With HSE06, we obtain for trigonal La3Sn2Ga (P-3m1) a formation energy of -0.7 eV per atom. Calculations on orthorhombic Ca2Pt3Au3Al4 (Cmmm) with MS-PBEl (remark: doubtful: the cell and its end members may not have kept one structure) yield an energy of mixing from CaPt3Al2 and CaAu3Al2 in the P6/mmm structure of 23.28 meV/atom. Calculations on MoTaAlC (P-6m2) with HSEsol yield a density of states within about 0.2 eV of the Fermi level of 0.312 states/eV per atom. Calculations on hexagonal Sr2Zn2Sb2O (P6_3/mmc) with r2SCAN yield a lowest optical phonon at the zone centre (negative if imaginary) of 39.49 cm⁻¹, a mean lattice thermal conductivity at 300 K of 3.725 W/(m K), a lattice thermal conductivity across the c axis at 300 K of 4.069 W/(m K), a lattice thermal conductivity along the c axis at 300 K of 3.037 W/(m K) and a mean lattice thermal conductivity at 300 K with a single isotope of each element of 3.764 W/(m K). Calculations on inverse perovskite La3InO with r2SCAN yield a formation energy of -1.6 eV per atom. With PET-OMat-S (machine-learned potential), we obtain for TiRh2Al3 (P4/mmm) a lowest optical phonon at the zone centre (negative if imaginary) of 108.4 cm⁻¹. Calculations on orthorhombic TaRh2 (Cmmm) (-1.6% (001) biaxial strain) with PET-OMAD-S (machine-learned potential) (remark: without LO-TO splitting) yield a highest zone-center phonon frequency of 234 cm⁻¹. With BLYP, we obtain for hexagonal scandium oxide (Sc2O3) (P6_3/mmc) a lowest optical phonon at the zone centre (negative if imaginary) of 90.99 cm⁻¹. With HSE06, we obtain for tetragonal YInOSe2 (P4/nmm) a lowest optical phonon at the zone centre (negative if imaginary) of 16.89 cm⁻¹. Calculations on ScVO4 (P2/c) (at 3 GPa) with PBEsol yield a lowest optical phonon at the zone centre (negative if imaginary) of 124.3 cm⁻¹, a mean electronic relative permittivity of 6.769 and a long-wavelength refractive index (mean over directions) of 2.602. Calculations on orthorhombic NiPd5In2Sn4 (Immm) with PBEsol yield a density of states within about 0.4 eV of the Fermi level of 0.379 states/eV per atom, a shear modulus (Hill average) of 44.36 GPa, a Young's modulus (Hill average) of 118.5 GPa, a highest zone-centre vibration of the computed cell of 239.1 cm⁻¹, an energy of mixing from Ni3InSn2 and Pd3InSn2 in the P6/mmm structure of 10.78 meV/atom and a Poisson's ratio (Hill average) of 0.336. Calculations on trigonal Cd6SSeTe4 (P3m1) with HSE06 yield a theoretical band gap of 0.0 eV. With PET-OMAD-S (machine-learned potential), we obtain for trigonal In2AlSb3 (P3m1) a volume of 33 Å³ per atom. With r2SCAN, we obtain for orthorhombic In3Ga3As2Sb4 (Pmm2) a formation energy of -0.3 eV per atom. With HSE12+SOC, we obtain for orthorhombic SrLaAgSe3 (Cmcm) a volume of 28 Å³ per atom. With LDA, we obtain for cotunnite-type lead fluoride a theoretical smallest direct gap of 4.357 eV. Measurements on PbF2 (cubic, Fm-3m) find a band gap of 5.0 eV.